DFT results

Crystal  Space group  System  Method  Remark  Result
gas-phase dissociation Te(vinyl)Cl⁻ → TeCl⁻ + C2H3  -  -  ωB97M-V//ωB97X-D3(BJ)  not checked against measurements  ΔE_diss(0 K) 1.90 eV
CO₂* → CO* + O* on Mo(110)  -  -  rev-vdW-DF2  this method missed its lab check  transition-state energy relative to the adsorbed reactant 0.27 eV; ETS relative to the gas-phase reactant -1.29 eV
hydroxylated monoclinic HfO₂(-111) (2.3 terminal OH and 2.3 bridging OH per nm²) with adsorbed SiCl₄  -  coverage 0.76 per nm², reacted: split into SiCl3 (on Hf and O) and Cl (on Hf), 1 Si-Cl bond opened  RPBE-D3//r2SCAN+rVV10  not checked against measurements; other products may be lower  reactive chemisorption energy, gas-phase reference (negative = exothermic) -1.87 eV
In-Zn-O in the amorphous phase (In:Zn at. ratio 5:1)  -  O atom (bonded to 3 In; 2.88 Å from the defect) at an O vacancy (charge +2; the missing O was bonded to 2 In and 1 Zn; nearest metals In at 1.9 Å, Zn at 2.0 Å, In at 2.2 Å, In at 3.0 Å and In at 3.2 Å)  r²SCAN  such values missed their lab check; a learned potential made the glass; the structure isn't a minimum in HSE06  oxygen-17 quadrupolar coupling C_Q 4.78 MHz; electric field gradient asymmetry parameter 0.35
N₂O adsorbed on an amorphous Al₂O₃ surface carrying 7.2 F per nm²  -  coverage 0.90 per nm², intact  r2SCAN+rVV10  one small patch, and a learned potential made the glass; the surface is metastable, as it has a lower form  deformation energy of the surface 0.15 eV; deformation energy of the adsorbate 0.03 eV; interaction energy (E_int) of the distorted fragments, adsorbate and surface -0.78 eV; non-local van der Waals contribution to the adsorption energy -0.13 eV; ΔZPE of adsorption 0.03 eV; highest harmonic ν̃ of the adsorbate 2369 cm^-1
the gas-phase dissociative electron attachment e⁻ + SnClI → SnCl + I⁻  -  -  CCSD(T)//ωB97X-D3(BJ)  not checked against measurements  thermodynamic threshold (T = 0 K) -0.29 eV
4H-SiC  -  osmium incorporated on the silicon sublattice, on the quasi-cubic site of Si, net spin 2 μB at charge +2 and 1 μB at charge +1  HSE06  -  (+/2+) level relative to the valence band maximum 0.33 eV; (+/2+) level's depth below the conduction band minimum 2.82 eV
a Si dangling bond (backed by two Si and one O) near the interface of SiO2 on Si0.75Ge0.25(001) strained to Si  -  0.7 Å into the Si0.75Ge0.25 from interface 2, total charge +1, reaction: Si-H → bare Si + H in a nearby bond  r²SCAN  one path at one site in one model; the same calculation in HSE06 missed its lab check  energy of the transition state relative to the neutral passivated site alone and a hole at the valence edge of Si0.75Ge0.25 2.66 eV; energy of the final state relative to the neutral passivated site alone and a hole at the valence edge of Si0.75Ge0.25 1.95 eV
gas-phase reaction WH2Cp2 → WCp2 + H2  -  -  a collision-limit estimate on ωB97M(2)//PBE0-D3(BJ) with Lindemann falloff  not checked against measurements; the products need a change of spin  log10 of the upper-bound rate coefficient in s⁻¹ (300 °C, 100 Pa N₂ buffer gas) 0.8
the gas-phase dissociative electron attachment e⁻ + CF3COOH → CF2C(O)OH + F⁻  -  parent molecule: trifluoroacetic acid  r2SCAN-D4//ωB97X-D3(BJ)  not checked against measurements  thermodynamic threshold (T = 0 K) 1.53 eV
isolated ZrO₂(111) slab of 3 cation planes built from the cubic P-43m phase  -  bare, held to its symmetry  r2SCAN+rVV10  not checked against measurements; keeps its phase only while its symmetry is held  surface stress σs parallel to the 7.22 Å side of the cell (+ tensile, − compressive) 5.34 N/m; surface stress τ transverse to the 7.22 Å unit-cell edge (τ > 0 tensile) 5.34 N/m; absolute off-diagonal component of the surface stress tensor, with one axis along the 7.22 Å cell edge 0.00 N/m
polar orthorhombic ZrO₂ (space group 29) with cation-site Pb at 6.25% and compensating O vacancies on 3.12% of the O sublattice  -  stress-free, one quasi-random Zr30Pb2O62 cell, single domain, axis 1 the long one and 3 along the polarization as counted from fluorite  HSE06  not checked against measurements  elastic tensor component C11 311 GPa; elastic tensor component C22 343 GPa; elastic tensor component C33 340 GPa; elastic tensor component C23 111 GPa; elastic tensor component C13 85 GPa; elastic tensor component C12 110 GPa
α-quartz SiO2(0001) with 9.7 geminal silanols per nm²  -  etch step (*O)2Si(OH)2 + HF(g) → (*O)2SiF(OH) + H2O(g) (HF replacing OH), 1.44 nm² cell  ωB97M-V//r2SCAN+rVV10  not checked against measurements  initial-state adsorption energy E_ads (negative values indicate binding) -0.46 eV; E_rxn, isolated reactants to isolated products 0.00 eV; ΔE (separated reactants → separated products, best site) -0.09 eV; reaction energy before product desorption, relative to the separated reactants -0.47 eV; product desorption energy 0.47 eV
scandium aluminum nitride (ScAl₇N₈)  Cm  chromium incorporated on the aluminum sublattice, an ordered alloy, on the 2a site with 4 N neighbours at a mean 1.91 Å  HSE06  this method missed its lab check on levels  emission linewidth at 300 K for electron capture by the +1 charge state 0.68 eV
splitting of surface-bound H₂O into adsorbed OH and one hydrogen adatom on the silicon-terminated (112) face of tetragonal MoSi₂ precovered with 12.1 oxygen atoms per square nanometer  -  1.24 nm² cell  RPBE//rev-vdW-DF2  the layer has a lower arrangement that the search missed; the surface itself rearranges; may include a further rebuilding of the surface; any barrier to entering the layer is left out  ETS relative to the gas-phase reactant 0.04 eV
AlN(0001) with three NH₂ and one NH₃ per four surface Al atoms  -  MoOCl4 adsorbed, 1.00 nm² cell  transition-state theory on r2SCAN+rVV10  not checked against measurements; an electron probably moves on adsorption; the adsorbed molecule is an ion; the polar slab has an unscreened field  Arrhenius activation energy Ea,des for desorption of the intact molecule, T = 250 °C 0.76 eV; log10(ν_des / s⁻¹) for desorption of the intact molecule at 250 °C 16.6; lg(k_des/s⁻¹), molecular desorption, T = 150 °C 7.6; lg(k_des/s⁻¹), molecular desorption, T = 250 °C 9.3; lg(k_des/s⁻¹), molecular desorption, T = 350 °C 10.5; lg(k_des/s⁻¹), molecular desorption, T = 450 °C 11.3
gas-phase dissociative ionization e⁻ + YMeCl2 → YMeCl + Cl⁺ + 2 e⁻  -  -  ωB97M-V//ωB97X-D3(BJ)  not checked against measurements  thermodynamic threshold (T = 0 K) 18.39 eV
the gas-phase reaction Bi(OiPr)3 + NH3 → Bi(NH2)(OiPr)2 + iPrOH  -  -  CCSD(T)//PBE0-D3(BJ)  not checked against measurements; the barrier from the reactants' complex may be much higher  single-step enthalpy of the transition state relative to separated reactants at 298 K 49.0 kJ mol⁻¹
the gas-phase reaction RhCp(CO)2 → Rh(CO)2 + Cp  -  -  optB88-vdW//PBE0-D3(BJ)  not checked against measurements  ΔH_298K of reaction 353.0 kJ mol⁻¹
ZnInGaO4  R3m  Nb on Ga's site, ordered model, charge +2, no free-carrier scattering, 1e20 defects/cm³  r2SCAN + T-matrix and Boltzmann transport  this method missed its lab check on dopants that give free carriers; the defect's scattering is probably a little low; the real, disordered material conducts heat much less well  average defect scattering rate of 0.5 THz phonons from the force-constant difference alone 0.0099 ns⁻¹; average defect scattering rate of 1 THz phonons from the force-constant difference alone 0.15 ns⁻¹; average defect scattering rate of 1.5 THz phonons from the force-constant difference alone 0.76 ns⁻¹; average defect scattering rate of 2 THz phonons from the force-constant difference alone 2.8 ns⁻¹; average defect scattering rate of 3 THz phonons from the force-constant difference alone 44 ns⁻¹; average defect scattering rate of 4 THz phonons from the force-constant difference alone 56 ns⁻¹
(001) silicon with HfO₂ over a nitrogen-containing SiO₂ interlayer  -  Si atom (bonded to 1 O at 1.72 Å and 3 Si at 2.31 to 2.53 Å; 0.4 Å into the Si from the Si/SiO2 interface at the channel's upper face) in a stack  PBEsol ΔSCF on HSE06 geometries  atoms' shifts narrowly missed their lab check; one small model of the interface; the frozen core made Si's shifts 12% too large in test molecules  Si 2p core-level shift with respect to the mean binding energy in the silicon interior 1.02 eV; Si 2p BE shift due to initial-state effects, relative to the average BE inside the Si 0.97 eV; final-state part of the Si 2p CLS (vs. Si interior mean) 0.05 eV
TaCl₅⁻ + CO⁺ ion-pair channel of gas-phase TaCl₅(CO) under electron impact  -  -  ωB97M-V//ωB97X-D3(BJ)  not checked against measurements  thermodynamic threshold (T = 0 K) 11.85 eV
gaseous ZrCpH2⁻  -  triplet, anion of: (cyclopentadienyl)dihydridozirconium  ωB97X-D3(BJ)  -  zero point energy (ZPE) 2.484 eV
gas-phase reaction Ni(CO)3 → Ni(CO)2 + CO  -  -  a collision-limit estimate on PBE0-D3(BJ)  not checked against measurements  log10 of an upper bound on the high-pressure rate constant in s⁻¹ at 200 °C 2.2; log10 of an upper bound on the high-pressure rate constant in s⁻¹ at 300 °C 5.0; log10 of an upper bound on the high-pressure rate constant in s⁻¹ at 400 °C 6.9